DFT results

* NiCo2Ir (No. 119), neutral vacant Ir site, 32-atom cell: MS-B86bl density of states within about 0.4 eV of the Fermi level 0.968 states/eV per atom, spin polarisation near the Fermi level -24.55 %, net spin moment of the cell 40.73 μB, largest spin moment on one atom 2.063 μB